GeLa₅Te₄ (I4/m, no. 87) was studied in r2SCAN+rVV10, where its C_abs/V of a small sphere in water (400–700 nm) equals 15 μm²/μm³ and its C_abs/V of a small sphere in water (700–1350 nm) equals 16 μm²/μm³. Ta4Nb3Mo (P4/mmm) was studied in r2SCAN, where its C_abs/V of a small sphere in water (400–700 nm) equals 14 μm²/μm³ and its C_abs/V of a small sphere in water (700–1350 nm) equals 4.9 μm²/μm³.